First-principles data

| Formula | Symmetry | Case | Method | Remark | Result |
|---|---|---|---|---|---|
| Al2Ga3InMn6 | Cm, monoclinic | - | MACE-MPA-0 (machine-learned potential) | doubtful: it relaxed to a cell whose proportions differ from the given one's by over 8% | heat of formation -0.12 eV per atom |
| Ni4SrP2(001) | P42/mnm, tetragonal | 7.0 Å film | DFT-HSE06 | - | work function Φ 3.45 eV |